Cu2HgSnSeS3 (Cm, #8) was studied in r2SCAN meta-GGA, where its bulk modulus equals 68 GPa.